adlayer of PF₃ on Si-terminated IrSi(011) (axes b < a < c), lateral cell area: 1.57 nm² | rev-vdW-DF2 (remark: not checked against measurements) | average adsorption energy per adsorbate at a coverage of 4.4 nm⁻² (negative if bound) -1.15 eV | average adsorption energy per adsorbate at a coverage of 5.1 nm⁻² (negative if bound) -1.10 eV
clean W(110) surface, reaction Et2S2 → C2H5S* + C2H5S* (Et2S2 = diethyl disulfide), 1.13 nm² surface unit cell, gas-phase pressure of 10 Pa | transition-state theory on optB88-vdW//r²SCAN+rVV10 (remark: r2SCAN+rVV10 missed its lab check on sticking probabilities; a lower, reacted state exists; an upper limit; no saddle was found) | log10 of the reactive sticking coefficient at 250 °C 0.0
amorphous InGaZnO₄ with a surface OH concentration of 6.9 per nm², reaction O-SnMe(NMe2)2* + H2O → O-SnMe(NMe2)(OH)* + HNMe2 (co-reactant's ligand exchange; following O-H* + SnMe(NMe2)3 → O-SnMe(NMe2)2* + HNMe2; the grafted Sn is bonded to two O of the surface), lateral cell area of 1.16 nm² | r²SCAN+rVV10 (remark: one patch of a glass that a learned potential made) | formed Sn-O bond length in the final state (FS) 1.97 Å
periclase (MgO), Sn at the Mg position (Sn_Mg), charge 0, atom: Sn with 6 O at 2.30 to 2.31 Å, part of the defect | r²SCAN | QTAIM atomic charge of Sn in the ground state 1.33 e
substitutional Ag at the Al site 2.1 Å below the Al/Co-terminated CoAl(110) surface | rev-vdW-DF2 (remark: this method missed its lab check on pure metals) | formation energy of substitutional Ag on the Al site (referenced to the elemental solids) 2.95 eV | E_seg (vs. equivalent site 4.1 Å deep, negative when this site is preferred) 0.07 eV
β-Ga₂O₃ [C2/m, No. 12], Ga vacancy defect (v_Ga), 4-coordinate Ga site, mean Ga–O bond length 1.84 Å, spin-only moments 2 μB (charge -1) and 1 μB (charge -2), charge -1 in a higher-lying local minimum | r²SCAN (remark: one charge is never the lowest (negative U); the host also self-traps holes; such energies were too low in their lab check) | vertical photoionization energy for hole emission from charge state -1 1.73 eV
isolated neutral Ga–Tl atom pair, pair energy minus the sum of the isolated-atom energies, lowest state found | scalar-relativistic Hartree-Fock (remark: not checked against measurements; lacks spin-orbit coupling, which matters here) | interatomic potential at 1.1 Å 135.9 eV | interatomic potential at 1.2 Å 86.41 eV | interatomic potential at 1.3 Å 55.62 eV | interatomic potential at 1.4 Å 36.20 eV | interatomic potential at 1.5 Å 23.75 eV | interatomic potential at 1.6 Å 15.64 eV
Ga at the Σ9 (221)[1-10] symmetric tilt grain boundary in fcc Ag, substituting for Ag 3.9 Å from the boundary plane, one solute atom per 0.76 nm² | r²SCAN (remark: this method missed its lab check) | impurity segregation energy with respect to the substitutional position in bulk Ag (negative = attractive) 0.06 eV
WF6 adsorbed on α-cristobalite SiO2(101) with 4.9 single silanols per nm², coverage 0.61 per nm², intact | r²SCAN+rVV10 (remark: this method missed its lab check) | energy of adsorption, negative when adsorption is favorable -0.38 eV
TaB [Cmcm] | r²SCAN (remark: not checked against measurements) | squared Drude plasma frequency (ħω_p)² along a 19.7 eV² | b-axis Drude plasma energy squared 29.7 eV² | cc component of the squared intraband plasma frequency, (ħω_p,cc)² 30.1 eV²
hafnon (HfSiO₄), Si vacancy defect next to H in an interstitial position (v_Si–Hᵢ), charge -3, C1 but nearly Cs symmetry, atom: the defect's H, with 1 O as neighbours | r²SCAN | on-site force constant along the stiffest axis (all other atoms fixed) 41.1 eV/Å² | on-site force constant along the intermediate principal axis (all other atoms fixed) 3.90 eV/Å² | on-site force constant along the softest direction (all other atoms fixed) 0.85 eV/Å² | ΔZPE (H − D, harmonic approximation) 85 meV
m-HfO₂, As at the O position (As_O), 4-coordinate O site, mean O–Hf bond length 2.20 Å, spin-only moments 0 μB (charge +5) and 1 μB (charge +4), charge +5 in a higher-lying local minimum | DD-r²SCAN (remark: it has rearranged away from the named sites; one charge is never the lowest (negative U); an unsure charge correction; such values missed their lab check) | Eem for electron capture at q = +5 (vertical, if radiative) 1.73 eV | vertical photoionisation energy for electron release from charge state +4 6.35 eV
the gas-phase reaction S(OtBu)2 → S(OH)(OtBu) + Me2C=CH2 | r²SCAN-D4//PBE0-D3(BJ) (remark: not checked against measurements) | single-step enthalpy barrier at 298 K 172.2 kJ/mol
the gas-phase ion-pair formation e⁻ + SnMe2(OH)2 → SnMe(OH)2⁺ + CH3⁻ + e⁻ | CCSD(T)//ωB97X-D3(BJ) (remark: not checked against measurements) | thermodynamic threshold (T = 0 K) 10.11 eV
gaseous Ru(EtCp)(dmpd), name: (2,4-dimethylpentadienyl)(ethylcyclopentadienyl)ruthenium (DER) | binary-encounter-Bethe (BEB) theory on Hartree-Fock orbitals with an ωB97M-V threshold (remark: not checked against measurements; Hartree-Fock's electronic state may differ from DFT's) | kiz (Maxwellian, Te = 2 eV) 1.8e-15 m³/s | kiz (Maxwellian, Te = 3 eV) 1.1e-14 m³/s | kiz (Maxwellian, Te = 5 eV) 5.7e-14 m³/s | kiz (Maxwellian, Te = 10 eV) 2.7e-13 m³/s
isolated neutral O–F atom pair, for the lowest-energy unrestricted determinant found | scalar-relativistic r²SCAN | spin-squared expectation value ⟨S²⟩ at 0.07 Å 0.76 | spin-squared expectation value ⟨S²⟩ at 0.1 Å 0.76 | spin-squared expectation value ⟨S²⟩ at 0.125 Å 0.77 | spin-squared expectation value ⟨S²⟩ at 0.15 Å 0.77 | spin-squared expectation value ⟨S²⟩ at 0.2 Å 0.82 | spin-squared expectation value ⟨S²⟩ at 0.25 Å 3.75
oxygen adatom on CO-precovered ruthenium (10-15) (8.9 × 10¹⁴ CO per cm²), lateral cell area: 1.35 nm² | r²SCAN+rVV10//rev-vdW-DF2 (remark: the same calculation in rev-vdW-DF2 missed its lab check on clean surfaces; the layer rearranges into a higher form than its reference, and a lower one may exist; the search may have missed a lower arrangement of the layer) | ΔEf [H₂O(g)/H₂(g) reference] 0.09 eV | adsorption energy penalty vs. the clean surface (positive = weaker binding) 0.91 eV
isolated Cu adatom at the B-type step (triangular microfacet) on Ir(111) | RPBE (remark: the same calculation in r2SCAN+rVV10 missed its lab check on barriers) | upper-terrace diffusion barrier (hopping) 0.140 eV | Ea for hopping along the step foot 0.450 eV | step-descent barrier by hopping, from the upper step edge 0.328 eV | saddle-point energy for hopping down the step relative to the terrace-diffusion saddle point 0.135 eV
ordered PbZr₀.₅Ti₀.₅O₃ [R3m, No. 160], Ge at the Zr position (Ge_Zr) | r²SCAN (remark: this charge state isn't settled) | d_min(Ge–O), q = +2 1.78 Å | off-center displacement of Ge (charge state +2) 0.42 Å | d_min(Ge–O), q = +1 1.84 Å | off-center displacement of Ge (charge state +1) 0.18 Å | d_min(Ge–O), q = 0 1.86 Å | off-center displacement of Ge (charge state 0) 0.17 Å
Ti₂ReB₂ [P4/mbm, No. 127], r2SCAN-optimized geometry | HSE06 + Boltzmann transport with a constant mean free path (remark: the same calculation in r2SCAN missed its lab check; a component's sign depends on the scattering that is assumed; so anisotropic that a polycrystal's value can lie far from the mean) | ordinary Hall coefficient R0 at 295 K in a weak field parallel to a (negative for electron-like carriers) 0.717 ×10⁻¹⁰ m³/C | low-field ordinary Hall coeff. (295 K, B ∥ c, n-type negative) 5.92 ×10⁻¹⁰ m³/C | directionally averaged low-field Hall coefficient R0 at T = 295 K 2.45 ×10⁻¹⁰ m³/C
Hf_Ni in NiAl(110) (Al/Ni-terminated, site depth 4.2 Å) | rev-vdW-DF2 | signed vertical distance of Hf above the clean slab's top atoms -3.98 Å | Hf displacement from the ideal lattice site 0.18 Å | d_min(Hf–Al) 2.66 Å | d_min(Hf–Ni) 2.70 Å | Bader charge on Hf 0.72 e | largest host-lattice atomic displacement u_max 0.38 Å
1.3×10²¹ cm⁻³ P-doped SiC (polytype 4H, P63mc, Si-site dopant fraction 2.78%), charge-neutral periodic doping, quasicubic site bonded to 4 carbon atoms, cell fixed to the undoped r2SCAN lattice, dopant site symmetry 3m, no spin-orbit interaction | TASK on r²SCAN geometries (remark: the same calculation in HSE06 missed its lab check; another form is close in energy, and other methods may prefer it; the Fermi level is uncertain) | Fermi level position above the VBM 3.327 eV
Cu_4 cluster on the clean ZrN(100) surface, lowest-energy structure found, unreacted with the surface | GGA-PBEsol (remark: the same calculation in r2SCAN+rVV10 missed its lab check; the flat form isn't level) | per-atom dissociation energy of the supported cluster into isolated adatoms 0.68 eV | energy required to detach a single atom from the cluster onto the bare surface as an isolated adatom 1.08 eV | per-atom energy with the bulk metal as zero 1.05 eV | energy released per atom on forming the adsorbed cluster from free gas-phase atoms (positive if exothermic) 3.03 eV | splitting energy into 2-atom + 2-atom adsorbed clusters 0.86 eV
amorphous indium zinc oxide (1:3 In:Zn) with one O replaced by N, O site originally coordinated by three Zn at 1.97, 1.99 and 2.06 Å and one In at 2.22 Å | r²SCAN (remark: a learned potential made the glass; not checked against measurements, and a related check on crystals missed; one site in one model) | energy of reaction of ½N₂ with the oxygen vacancy of charge 0 to give a filled site of charge -1 (Fermi level at the bottom of the conduction band, negative if energetically favourable) 0.02 eV | energy of reaction of ½N₂ with the oxygen vacancy of charge +2 to give a filled site of charge -1 (Fermi level at the bottom of the conduction band, negative if energetically favourable) 0.85 eV